Computed values

triclinic BaSr$_2$Si$_3$O$_9$ [P$\bar{1}$]; r²SCAN; hole mass (along [110]): 1.2 m_e; hole mass (at 5° from [1−10]): 29 m_e
lepidocrocite (FeO$_2$H) [Cmcm]; r2SCAN+U shifted to the HSE06 gap; refractive index at long wavelengths: 2.12; electronic permittivity: 4.48; refractive index at 589 nm: 2.22; birefringence at long wavelengths: 0.271; birefringence at 589 nm: 0.344; Abbe number: 14 [experiment: refractive index 2.2 (lepidocrocite (γ), at 589 nm, anisotropic crystal), size of the birefringence 0.57 (lepidocrocite, at 589 nm)]
monoclinic Rb$_2$NaNpBr$_6$ [P2$_1$/c]; r2SCAN+U; band centre from the valence band top (filled shells, Br 4p): -2.35 eV
trigonal Rb$_3$LiMg$_2$Cl$_8$ [P$\bar{3}$m1]; r2SCAN+rVV10; energy above hull: 60 meV/atom; cohesive energy: 3.53 eV/atom; density: 2.52 g/cm³
tetragonal Zr$_4$MnFe$_3$ [P4/mmm]; r²SCAN; states at the Fermi level per eV per atom of its element (Zr 4d): 0.62; states at the Fermi level per eV per atom of its element (Mn 3d): 1.04; states at the Fermi level per eV per atom of its element (Fe 3d): 0.93
orthorhombic Cs$_2$Pt(CN)$_4$ [Imma]; r²SCAN; electron density of states mass: 1.1 m_e; effective density of conduction states at 300 K: 2.7e+19 per cm³; distance to the next conduction band: 2.03 eV; hole mass: 1.7 m_e; hole density of states mass: 7.1 m_e; effective density of valence states at 300 K: 4.7e+20 per cm³
K₃Sr₂US₆ [C2/m]; r2SCAN+rVV10 shifted to the HSE06 gap; refractive index at 589 nm (perpendicular to the ab plane): 2.08; refractive index at 589 nm (along b): 2.14; refractive index at 589 nm (along a): 2.15
V4Rh5As5 [I-4]; HSE06; calculated least direct gap: 1.56 eV; calculated band gap with spin-orbit coupling: 1.34 eV
orthorhombic Sr$_2$RuIrIn$_4$ [Amm2]; r²SCAN; absorption of a small sphere in water (400 to 700 nm): 21 μm²/μm³; absorption of a small sphere in water (700 to 1350 nm): 6.2 μm²/μm³
triclinic C$_6$H$_{18}$Cl$_2$N$_2$O$_2$ [P$\bar{1}$]; r2SCAN+rVV10; energy above hull: 132 meV/atom; cohesive energy: 3.97 eV/atom; density: 1.43 g/cm³
cubic Nb$_6$PtAl [Pm$\bar{3}$]; r²SCAN; interband ε2 (0.5 eV): 113; interband ε2 (0.75 eV): 49; interband ε2 (1 eV): 68; interband ε2 (1.25 eV): 61; interband ε2 (1.5 eV): 46; interband ε2 (2 eV): 31
Ca3Fe2O7 [Cmc21]; r2SCAN+U; mean Bader basin volume (Ca): 11.6 Å³; mean Bader basin volume (Fe): 6.6 Å³; mean Bader basin volume (O): 12.8 Å³
monoclinic Ta$_2$NiSe$_7$ [C2/m]; r2SCAN+rVV10; volume: 21.6 Å³/atom
monoclinic Na$_3$LiMn$_2$O$_6$ [C2/m]; r2SCAN+U; quadrupole coupling size (Mn): 8.85 MHz; highest NQR line (Mn): 2.65 MHz
hexagonal CrV$_3$S$_6$ [P6$_3$22]; r²SCAN; nearest neighbours (V–S): 2.37 Å; nearest neighbours (Cr–S): 2.39 Å
DyFe₂Si₂ [I4/mmm]; r²SCAN; absorption of a small sphere in water (400 to 700 nm): 17 μm²/μm³; absorption of a small sphere in water (700 to 1350 nm): 6.8 μm²/μm³
Ba2RhAuGe [P4/nmm]; HSE06; calculated band gap: 0.00 eV
monoclinic Mg$_2$Au$_6$Sn [C2/m]; r²SCAN; mean Bader charge (Mg): 1.64 e; mean Bader charge (Au): -0.68 e; mean Bader charge (Sn): 0.79 e
monoclinic Ba$_2$SrAl$_2$Sb$_4$ [C2/m]; r2SCAN+rVV10; nearest neighbours (Al–Sb): 2.62 Å; nearest neighbours (Sr–Sb): 3.28 Å; nearest neighbours (Ba–Sb): 3.49 Å
Mg2Cu2Ga3 [C2/m]; r²SCAN; mean Bader charge (Mg): 1.57 e; mean Bader charge (Cu): -0.95 e; mean Bader charge (Ga): -0.41 e
BaAgGaF6 [P312]; r²SCAN; electrons per atom (filled shells, Ga 4p): 0.6; band centre from the valence band top (filled shells, Ga 4p): -5.14 eV; electrons per atom (filled shells, F 2p): 5.7; band centre from the valence band top (filled shells, F 2p): -3.75 eV
triclinic C$_{16}$H$_{10}$N$_2$O$_3$ [P$\bar{1}$]; r2SCAN+rVV10; energy above hull: 252 meV/atom; cohesive energy: 5.45 eV/atom; density: 1.55 g/cm³
Pb₂ScPaO₆ [C2/m]; r²SCAN; electron density of states mass: 0.41 m_e; effective density of conduction states at 300 K: 6.5e+18 per cm³; distance to the next conduction band: 0.66 eV; hole mass: 0.82 m_e; hole density of states mass: 1.5 m_e; effective density of valence states at 300 K: 4.7e+19 per cm³
rhombohedral RhIr [R$\bar{3}$m]; r²SCAN; colour CIELAB (L*): 91; colour CIELAB (a*): -2; colour CIELAB (b*): 2; colour CIELAB (C*): 2